Computed values

Within r²SCAN+rVV10, lanthanum-doped wurtzite GaN (16.7% of cation sites) ((0001) film at -3% biaxial strain, one quasi-random Ga40La8N48 cell) is found to have a mean q_B(Ga) of 1.64 e, a mean q_B(La) of 1.83 e and a mean q_B(N) of -1.67 e.
Within r²SCAN+rVV10, layered hexagonal GaN doped with 8.33 cat% Y, held flat (stress-free, one quasi-random Ga44Y4N48 cell) is found to have a mean q_B(Ga) of 1.69 e, a mean q_B(Y) of 2.00 e and a mean q_B(N) of -1.71 e.